First-principles data

compound  space group  observed  theory  result
CuFeS2  I-42d  -  B3LYP  highest zone-center phonon frequency with LO-TO splitting 378 cm⁻¹
NaI  Fm-3m  zone-centre LO phonon 21.8 meV (300 K)  r2SCANh  highest zone-center phonon frequency with LO-TO splitting 173 cm⁻¹; ν_LO(Γ) 173 cm⁻¹
TbPO4 (terbium(III) phosphate)  I41/amd, no. 141  -  BLYP  highest zone-center phonon frequency with LO-TO splitting 1112 cm⁻¹
rocksalt ytterbium(II) sulfide  -  zone-centre LO phonon 276 cm⁻¹ (77 K, IR)  HSEsol  highest zone-center phonon frequency with LO-TO splitting 270 cm⁻¹; ν_LO(Γ) 270 cm⁻¹